Simulation summary

formula  symmetry  case  functional  remark  energy of the saddle point for c-axis diffusion above the unreconstructed defect configuration [eV]
Al₃Hf  I4/mmm, no. 139  Hf interstitial, D0₂₂ phase  RPBE  the same calculation in r2SCAN missed its lab check on diffusion in compounds; its lowest form is Hf on Al's site plus Al interstitial; a lower path may exist  1.11